DFT results

compound  symmetry  system  functional  volume [Å^3/atom]
ScSbS₃  P2₁/m  -  r²SCAN+rVV10  25.4
Mg₂GeSiO₆  I4₁/acd  spin polarization neglected  r²SCAN+U+rVV10  9.9
MnRuGa₆  Cmmm  -  DFT (r2SCAN)  17.0
WMnCo₂  P3m1  -  DFT (r2SCAN)  12.4